{"compound": "a-InGaZnO4 obtained at a quenching rate of 3 K ps⁻¹", "system": "Ga atom (bonded to 4 O; 3.41 Å from the defect) at interstitial H (charge -1; as a hydroxyl; nearest metals Ga at 2.4 Å, In at 2.4 Å, Zn at 2.4 Å, In at 2.7 Å and Ga at 3.4 Å)", "method": "HSE06 on r²SCAN geometries", "remark": "such values missed their lab check; a learned potential made the glass; metals trap two of the electrons, and in HSE06 such forms are almost never as stable as charge +1; includes a lasting rearrangement of the glass", "C_Q (e²qQ/h) of ⁷¹Ga [MHz]": 13.8}